1. La3HfSc2Ga6 (space group Cmmm): BLYP (remark: doubtful: it includes the strain energy of another functional's geometry) mixing energy relative to LaScGa2 and LaHfGa2 in the P4/mmm structure -1.681 meV atom⁻¹